Formula, Space group, Case, Theory, Strain energy per atom [meV atom⁻¹], Stress along the uniaxial loading direction (positive for tension) [GPa]
W₃MoS₂Se₆, Pm, +3% strain applied along the [010] axis, LDA, 9.949, 5.313